First-principles data

| Crystal | Symmetry | Method | Result |
|---|---|---|---|
| CeNiSi | I4_1md, #109 | DFT (r2SCAN) | ρλ along the worst axis 45.7 ×10⁻¹⁶ Ω m²; transport spin polarization -36 % |
| Al3Pt2Ru | P4/mmm, #123 | DFT (r2SCAN) | ρλ along the worst axis 31.8 ×10⁻¹⁶ Ω m² |